Simulation summary

* tin substituted for silicon at the (011) twin boundary in MnP-structured NiSi, GB solute coverage = 3.01 atoms nm⁻²: r2SCAN shortest Sn-Ni distance 2.46 Å, shortest Sn-Si distance 2.83 Å, Bader charge of the Sn solute 0.61 e, expansion normal to the boundary, relative to the clean one 0.29 Å